compound; space group; method; result
rock-salt MgS; Fm-3m; HSE06+D3; calculated bandgap 3.93 eV
cubic CsSnCl3; -; PBE0; E_f -1.51 eV atom⁻¹